Computed values

We ran HSE06 hybrid DFT on neutral V_Ga (12-fold site) in IrGa2 [P-62m, No. 189] (Ga-rich limit, 27-atom supercell) (remark: doubtful: it includes the strain energy of another functional's geometry) and found that its defect formation energy is 1.50 eV.
We ran r2SCAN meta-GGA on neutral V_Ra in Ra2LaOsO6 [Fm-3m, No. 225] (supercell size: 30 atoms, reference: pure elements) (remark: not the ground state; doubtful) and found that its defect formation energy is 6.03 eV.
When neutral V_Se (site 4 of 4) in Cd5HgSe4Te2 [Cm, No. 8] (supercell size: 36 atoms, reference: pure elements) is calculated with r2SCAN-L (remark: doubtful: it includes the strain energy of another functional's geometry), the defect formation energy is 2.67 eV.
We ran PET-OMat-S (machine-learned potential) on a neutral Ir interstitial in SrNbIr2Al [I-4m2] (25-atom cell, from the pure elements) and found that its defect formation energy is 2.01 eV.
We ran DFT (PBEsol) on a neutral Cd interstitial in Ra2CdBi2 [Ibam] (30-atom cell, from the pure elements) (remark: doubtful: it relaxed to a cell whose proportions differ from the given one's by over 8%) and found that its defect formation energy is 0.66 eV.
We ran r2SCAN meta-GGA on a neutral Ca vacancy in CaRuIrSi2 [I-4m2] (25-atom cell, from the pure elements) and found that its defect formation energy is 3.76 eV.
When a neutral Ti-on-Pd antisite (site 3 of 3) in Ti2Pd3Te8Se2 [P3m1] (45-atom cell, from the pure elements) is calculated with optB88-vdW (remark: doubtful: it includes the strain energy of another functional's geometry), the defect formation energy is -1.35 eV.
We ran DFT-LDA on a neutral Si vacancy in Nb4AuSiC2 [P-6m2] (32-atom cell, from the pure elements) (remark: doubtful: it includes the strain energy of another functional's geometry) and found that its defect formation energy is 2.12 eV.
When neutral Sc_Ga in Sc3GaN4 [Cmmm, No. 65] (supercell size: 32 atoms, reference: pure elements) is calculated with r2SCAN meta-GGA, the defect formation energy is -4.21 eV.
We ran r2SCAN meta-GGA on a neutral Pd vacancy (site 4 of 4) in La2ZrPd9 [P4/mmm] (24-atom cell, from the pure elements) and found that its defect formation energy is 1.81 eV.
When neutral V_Co (site 1 of 2) in IrCo6Ni [P-6m2, No. 187] (supercell size: 24 atoms, reference: pure elements) is calculated with PET-OMat-S (machine-learned potential), the defect formation energy is 1.76 eV.
We ran r2SCAN+rVV10 on neutral V_O (site 2 of 3) in La2CoPtO6 [P2_1/c, No. 14] (supercell size: 40 atoms, reference: pure elements) (remark: doubtful: it includes the strain energy of another functional's geometry) and found that its defect formation energy is 3.24 eV.
We ran r2SCAN meta-GGA on neutral Nb_As in TiNb2As [P1, No. 1] (supercell size: 32 atoms, reference: pure elements) and found that its defect formation energy is 3.85 eV.
We ran PET-MAD-S 1.6 (machine-learned potential) on neutral Ti_W in TiWB2 [Pmc2_1, No. 26] (supercell size: 32 atoms, reference: pure elements) and found that its defect formation energy is -0.83 eV.
When a neutral Ga-on-Ba antisite in BaGa [P63/mmc] (24-atom cell, Ba-rich) is calculated with HSE06 hybrid DFT (remark: doubtful: it includes the strain energy of another functional's geometry), the defect formation energy is 0.31 eV.
We ran HSE06 hybrid DFT on neutral V_H in BaMgAsH [P4/nmm, No. 129] (supercell size: 32 atoms, reference: pure elements) (remark: doubtful: it includes the strain energy of another functional's geometry) and found that its defect formation energy is 1.17 eV.